At the DFT-PBEsol level, Zr₂Pd₂AlSb (I4̄2d, #122) (remark: doubtful) shows a CBM effective mass of 0.58 m0. At the HISS level, the (010) surface plane of Zr₃C₂O (C2/m, #12) (t_film = 9.8 Å) shows a N(E) within ~0.2 eV of EF of 0.282 states/eV per atom. According to DFT-PBEsol, As substituting for S (site 1 of 3) in K2Sn2S5 (C2/c) (1 in 20) has a total magnetization of the cell of 1 μ_B and a highest spin magnetic moment among all atomic sites of 0.429 μ_B. According to DFT-r2SCAN, Ca₅Li (P1̄, #2) has a mean atomic volume of 39.8 Å3/atom. At the DFT-r2SCAN level, the (100) surface plane of orthorhombic FeS₂ (t_film = 11.0 Å) shows a theoretical band-gap energy of 0.00 eV. At the HLE16 level, a Bi-on-Hf substitution in RaSrHfSnO₆ (F4̄3m, #216) (on 1 of 4 sublattice sites) shows a total magnetization of the cell of 0.926 μ_B and a highest spin magnetic moment among all atomic sites of 0.180 μ_B. At the DFT-HSE06 level, the (100) surface of Cs5HBr4 (I4/mmm) (10.1 Å film) shows a theoretical band-gap energy of 3.24 eV. According to MS1, a freestanding sheet of MnS₂ (P6₃mc, #186) (4L) (remark: doubtful) has an E_vac − E_CBM of 5.61 eV. According to DFT-HSE06, Hf₂CrSi₂ (P4/mbm, #127) has a N(E) within ~0.2 eV of EF of 0.327 states/eV per atom. According to DFT (LDA), a Cd-on-In substitution (site 3 of 4) in In₂AlPSb₂ (P3m1, #156) (on 1 of 16 sublattice sites) (remark: doubtful) has a total magnetization of the cell of 0.344 μ_B and a highest spin magnetic moment among all atomic sites of 0.074 μ_B. According to BEEF-vdW, HfZr7N8 (P-6m2) has a N(E) within ~0.4 eV of EF of 0.278 states/eV per atom. At the DFT-PBEsol level, the (100) surface plane of HfPd₂Au₆ (C2/m, #12) (t_film = 11.7 Å) shows a surface formation energy of 1.24 J/m2. According to DFT-HSE06, a Sn-on-W substitution (site 1 of 2) in Ta₃W₄N₇ (P6̄m2, #187) (Sn doping level: 8.33%) has a N(E) within ~0.4 eV of EF of 0.240 states/eV per atom. According to DFT-PBEsol, the (0001) surface plane of RhAl₃ (P6₃/mmc, #194) (t_film = 15.5 Å) has a N(E) within ~0.2 eV of EF of 0.481 states/eV per atom. According to DFT-PBEsol, the neutral F self-interstitial in ordered Rb₀.₈K₀.₂F (Immm, #71) (30-atom supercell, referenced to the pure elements) has an E_f of 0.42 eV. At the DFT-PBEsol level, ZnS (Cm, #8) shows a cell length a of 6.546 Å, a b-axis lattice constant of 3.780 Å and a unit-cell edge length c of 15.65 Å. According to DFT-HSE06, LaYMg₅Cd (P4/mmm, #123) has a single-crystal elastic constant C33 of 60.98 GPa, a single-crystal elastic constant C44 of 38.68 GPa, a largest normal-mode wavenumber at the simulation cell's Brillouin-zone center of 241.0 1/cm, an E_mix (ref. LaYCd₆ and LaYMg₆, both P4/mmm) of 7.206 meV atom⁻¹, an isotropic Poisson ratio (VRH) of 0.235 and a vL (polycrystal) of 4.482 km s⁻¹. At the DFT-r2SCAN level, TaTiCo₆ (Pmm2, #25) (remark: doubtful) shows a N(E) within ~0.4 eV of EF of 0.781 states/eV per atom, a spin polarization near the Fermi level of -47.41 % and a highest spin magnetic moment among all atomic sites of 1.612 μ_B. According to PBEsol+DMFT, V₂MnGeN (I4/mcm, #140) has a largest lasting magnetic moment of any d shell in the paramagnetic regime of 2.022 μ_B and a maximum short-time (τ = 0) d-shell moment of 2.699 μ_B. According to DFT-HSE06, the (010) surface plane of Ca₂Zn₃Al (Cm, #8) (t_film = 4.5 Å) has a N(E) within ~0.2 eV of EF of 0.504 states/eV per atom. According to BEEF-vdW, Hg substituting for In in MgAg2InF7 (Imma) (1 in 4) has a total magnetization of the cell of 0.999 μ_B and a highest spin magnetic moment among all atomic sites of 0.322 μ_B. According to DFT-r2SCAN, a Co-on-Al substitution (site 5 of 7) in WAl₄ (P1, #1) (on 1 of 24 sublattice sites) has a cell length a of 5.158 Å, a b-axis lattice constant of 5.217 Å, a unit-cell edge length c of 9.118 Å, a mean distance between the dopant and its 13 nearest neighbours of 2.813 Å and a lattice volume change on a per-atom basis of -2.114 %. At the DFT-HSE06 level, AuSnAs (P3m1, #156) shows a theoretical band-gap energy of 0.00 eV. At the r²SCAN+SOC level, TaRu₃Ge₂ (P4/mmm, #123) shows a N(E) within ~0.2 eV of EF of 0.533 states/eV per atom. According to HSE12s, the (311) surface plane of Cu3Au-type VIr₃ (t_film = 5.7 Å) has a theoretical band-gap energy of 0.00 eV. According to AM05, a neutral vacant W site (next to 4 Ta, 1 V and 9 W) in TaVW₄ (P4/mmm, #123) (24-atom supercell, referenced to the pure elements) (remark: doubtful: it includes the strain energy of another functional's geometry) has an E_f of 4.29 eV. According to DFT (LDA), a Pb-on-Sn substitution (next to 4 S and 2 Se) in a sheet of HfSn₂S₃Se₃ (Pb doping level: 10%) has an IP of 6.21 eV. According to PBEsol+DMFT, SrTcO3 (C2/m) has a largest lasting magnetic moment of any d shell in the paramagnetic regime of 0.000 μ_B and a maximum short-time (τ = 0) d-shell moment of 1.685 μ_B. At the DFT-HSE06 level, Zr₂MnIr₂NiAl₂ (P4̄m2, #115) shows a N(E) within ~0.4 eV of EF of 0.291 states/eV per atom. At the HISS level, a freestanding sheet of ZnBi₂F₁₂ shows a theoretical largest gap near EF of 5.847 eV and a theoretical gap between the highest occupied and lowest unoccupied levels of 5.847 eV. At the r²SCAN+rVV10 level, Ti₃Mo₂Co (P4/mmm, #123) shows a mean atomic volume of 14.8 Å3/atom. At the HISS level, the (001) surface of Ca2BN2F (Pnma) (5.0 Å film) shows an IP of 4.45 eV.